{"compound": "molybdenum platinum boride (MoPtB2)", "space_group": "#62", "system": "on the lattice of MoNiB2", "method": "SG4", "density of states within about 0.4 eV of the Fermi level [states/eV per atom]": 0.238}
{"compound": "ordered Ta1.5Nb0.5Mo", "space_group": "#123", "method": "TM", "density of states within about 0.4 eV of the Fermi level [states/eV per atom]": 0.979}
{"compound": "CoCu11 intermetallic", "space_group": "#12", "system": "+3% biaxial strain in the (010) plane", "method": "HSE", "density of states within about 0.4 eV of the Fermi level [states/eV per atom]": 0.238, "spin polarisation near the Fermi level [%]": -4.72, "largest spin moment on one atom [μB]": 2.005}
{"compound": "CaEu2Al6Ge6", "space_group": "P-31m", "system": "-4.5% biaxial strain in the (0001) plane, other dimensions held", "method": "GGA-PBEsol", "density of states within about 0.4 eV of the Fermi level [states/eV per atom]": 0.939, "spin polarisation near the Fermi level [%]": 86.79, "largest spin moment on one atom [μB]": 6.502, "energy relative to the unstrained cell [meV/atom]": 53.11, "mean in-plane stress, positive in tension [GPa]": -9.746}
{"compound": "Pt2Ni3TiAl6 intermetallic", "space_group": "#38", "system": "+2.25% uniaxial strain along [100], other dimensions held", "method": "GGA-PBEsol", "remark": "doubtful: the average over energy may be far from the value at the Fermi level itself, and can even change the other way", "density of states within about 0.4 eV of the Fermi level [states/eV per atom]": 0.479}
{"compound": "Zn3N2", "space_group": "C2/m", "method": "GGA-PBEsol", "density of states within about 0.4 eV of the Fermi level [states/eV per atom]": 0.033}
{"compound": "vanadium gallium sulfide (V4GaS8)", "space_group": "#216", "system": "+1.5% biaxial strain in the (001) plane", "method": "GGA-PBEsol", "density of states within about 0.4 eV of the Fermi level [states/eV per atom]": 0.647, "energy relative to the unstrained cell [meV/atom]": 3.350, "mean in-plane stress, positive in tension [GPa]": 2.189}
{"compound": "Al4 Ge1 Ru6 Si1", "space_group": "#12", "system": "+1% uniaxial strain along [100], other dimensions held", "method": "DFT-LDA", "density of states within about 0.4 eV of the Fermi level [states/eV per atom]": 0.580}